Task: estimate the r2SCAN+rVV10 result for CoGeNS2 (Pca21).
Answer: net magnetic moment μ 0.00 μ_B/atom